Calculated properties

compound, space group, system, theory, remark, result
ZrPtSSe3, Pm, "sheet, 1 layer", r2SCAN+D3(BJ)-ATM, -, theoretical band-gap energy 0.88 eV
AlB2-type MgB₂, -, "Cr_{Mg}, substitution level 1/8", PBEsol+DMFT, -, long-time d-shell moment in the paramagnet (maximum over sites) 2.166 Bohr magnetons; largest instantaneous d-electron local moment 2.705 Bohr magnetons
hexagonal Ta₄AlB₁₀, "P6/mmm, #191", -, PBEsol, -, density of states within about 0.4 eV of the Fermi energy 0.256 states/eV per atom
tetragonal Nb₇Mo (100) surface, "I4/mmm, #139", 11.5 Å thin film, PBEsol, -, E_vac − E_F 4.62 eV
rhombohedral Cr₂GaN (112̄0) surface, "R3m, #160", 8.5 Å thin film, HSE06, doubtful, E_vac − E_F 4.12 eV
orthorhombic Ba₄Ru₃O₁₀, "Cmce, #64", "Bi_{Ru} (site 1 of 2), substitution level 1/6", r²SCAN, -, cell parameter a 5.834 Å; lattice constant b 13.22 Å; lattice parameter c 13.88 Å; average of the 6 shortest interatomic distances from the doping site 2.335 Å; ΔV_atom/V_atom 6.509 %
monoclinic Zr₃S₂Se₄, "C2/m, #12", -, rVV10, -, direction-averaged hole mass m_h (harmonic mean) 0.399 m0; arithmetic mean of the Voigt and Reuss shear moduli 22.75 GPa; Hill-averaged Young's modulus 56.30 GPa; Poisson's ratio from the Hill-averaged bulk and shear moduli 0.237
monoclinic Ti₄MoBi (100) surface, "C2/m, #12", 14.3 Å thin film, PBEsol, -, E_vac − E_F 3.64 eV
CaPuO4, R-3m, "neutral Ca-on-Pu antisite, 24-atom cell", r²SCAN, -, total spin magnetic moment of the cell 1.999 Bohr magnetons; maximum spin magnetic moment on a single atom 1.306 Bohr magnetons
trigonal Hf₆CN₂ (112̄0) surface, "P3̄1m, #162", 5.6 Å thin film, rev-vdW-DF2, doubtful: it includes the strain energy of another functional's geometry, surface energy σ 2.73 J m⁻²
CoAuCu4Sn6, P-3m1, "(10-10) surface, 7.1 Å film", HSE06, doubtful: it includes the strain energy of another functional's geometry, surface energy σ 0.94 J m⁻²
trigonal ZrCuSn, "P31m, #157", "Sn_{Zr}⁰, 27-atom supercell, elemental reference states", PBEsol, -, defect formation enthalpy ΔH_f 1.62 eV